| Crystal | Space group | Case | Theory | Average outward breathing displacement of the defect's nearest neighbours [Å] | Largest displacement of a host atom [Å] |
|---|---|---|---|---|---|
| TiVInC | P-3m1 | neutral Ti vacancy, 32-atom cell | DFT (r2SCAN) | 0.087 | 0.087 |
| VSi$_2$ | #139 | neutral vacancy on the silicon sublattice, 27 atoms/cell | DFT (r2SCAN) | 0.000 | 0.059 |
| In7GaP4As4 | Pmm2 | neutral P-on-As antisite (next to 4 In), 32-atom cell | DFT (r2SCAN) | -0.060 | 0.061 |
| PdAg$_8$ | #139 | neutral vacancy on the silver sublattice (next to 11 Ag and 1 Pd), 27 atoms/cell | DFT (r2SCAN) | -0.029 | 0.054 |